First-principles data

r²SCAN gives orthorhombic PdAu5Cu4 (Cmmm, #65) a θD from elastic constants of 223.3 K.